Calculations on Li₂MgSn₆B₁₆N₁₆Se₁₄ (space group P3, No. 143) with HSE06 yield a computed E_g^dir of 1.61 eV.

Calculations on SiTe (space group P21/c) with HSE06 yield a computed E_g^dir of 0.64 eV.

Calculations on Rb₄Hf₅O₁₂ (space group R3̄, No. 148) with r²SCAN+rVV10 yield a computed E_g^dir of 4.62 eV.

With HSE06, we obtain for Mg₃Ga₂P₄ (space group R3̄m, No. 166) a computed E_g^dir of 0.93 eV and a computed band gap in the presence of spin-orbit coupling of 0.34 eV.

With r²SCANh, we obtain for AuTi₂Ta(PO₄)₆ (space group R3, No. 146) a computed E_g^dir of 2.62 eV, a computed band gap in the presence of spin-orbit coupling of 2.66 eV, a volumetric mass density of 3.89 g/cm³ and a decomposition energy (negative if stable) of 70 meV per atom.

Calculations on pre-perovskite lead titanate with HSE06 yield a computed E_g^dir of 3.61 eV, a computed band gap in the presence of spin-orbit coupling of 3.56 eV, a volumetric mass density of 6.80 g/cm³ and a decomposition energy (negative if stable) of -18 meV per atom. In experiments on PbTiO3 (P4mm), the density is 7.9 g/cm³ (single crystal).

With HSE06, we obtain for CdInAsTe (space group R3m) a computed E_g^dir of 0.38 eV and a computed band gap in the presence of spin-orbit coupling of 0.14 eV.

Calculations on LiNbO2 (space group Cm) with HSE06 yield a computed E_g^dir of 1.94 eV and a computed band gap in the presence of spin-orbit coupling of 1.45 eV.